First-principles data

1. Cu2HgSiSe3S in Cm, monoclinic: r2SCAN largest thickness-shear coupling k² 4.6 %, highest transverse thin-film piezoelectric coefficient e31,f 0.60 C m⁻², highest figure of merit for piezoelectric energy harvesting 2.6 GPa
2. Mg2ZnO3 in Cmc21, orthorhombic: r2SCAN largest thickness-shear coupling k² 24.6 %, highest transverse thin-film piezoelectric coefficient e31,f 1.55 C m⁻², highest figure of merit for piezoelectric energy harvesting 30.6 GPa
3. CeHf7O16 in P1, triclinic: r2SCAN largest thickness-shear coupling k² 2.1 %, highest transverse thin-film piezoelectric coefficient e31,f 1.58 C m⁻², highest figure of merit for piezoelectric energy harvesting 11.1 GPa
4. Ag2MgSnTe4 in I-42m, tetragonal: r2SCAN+rVV10 and r2SCAN largest thickness-shear coupling k² 0.5 %, highest transverse thin-film piezoelectric coefficient e31,f 0.11 C m⁻², highest figure of merit for piezoelectric energy harvesting 0.1 GPa